Calculated properties

Formula & Space group & Method & Formation energy [eV per atom] & experiment \\
\hline
tetragonal YC2 & I4/mmm & r2SCAN & -0.36 & formation enthalpy = -26 kcal/mol (298.15 K) \\
NiRuS4 & P21/c & r2SCAN & -0.55 & - \\
Mg8Al15OsO32 & R-3m & r2SCAN & -3.12 & - \\
RhAsPo & P2_13 & r²SCAN+rVV10 & -0.40 & - \\
Sn4Te3S & P2/c & r²SCAN+rVV10 & -0.30 & - \\
HgTe & P3221 & r2SCAN & -0.17 & HgTe (cubic, F-43m): formation enthalpy = -32.2 kJ/mol (298 K) \\
AlSiCN & P3m1 & HSE06 & -0.86 & - \\
Mg16InGa7P8N32 & Cm & r²SCANh & -0.97 & - \\